Computed values

formula  space group  case  functional  remark  result
triclinic CuO7S2  #2  -  r²SCAN  doubtful  hole conductivity effective mass (directional harmonic mean) 4.282 mₑ
SnGeO4  Cm  -  optPBE-vdW  doubtful  hole conductivity effective mass (directional harmonic mean) 8.175 mₑ
monoclinic Li3Pd2PtSi3Y3  #8  Cm-type ordering  GGA-PBEsol  -  hole conductivity effective mass (directional harmonic mean) 0.289 mₑ; ΔE relative to the Imm2 configuration -0.095 meV per atom
trigonal PtS6Zr2  #164  -  LDA  -  hole conductivity effective mass (directional harmonic mean) 1.058 mₑ